Calculated properties

| crystal | case | method | remark | vertical -1 → -2 trap level referenced to the VBM of 4H-SiC [eV] | structural relaxation energy after vertical charging, q = -1 to q = -2 [eV] | ΔQ (-1/-2) [amu^½ Å] |
|---|---|---|---|---|---|---|
| C on Si's site near the interface of SiO2 on 4H-SiC(11-20) | 2.1 Å into the amorphous SiO2 from interface 2, at a site bonded to 4 O | HSE | one site in one model; includes a wider rearrangement of the stack; its rebonding leaves an atom further out short of a bond; involves a charge that breaks a bond of the interface's own; not converged with the cell's size; its depth differs with its charge; this method missed its lab check; includes rebonding | 2.87 | 0.58 | 12.6 |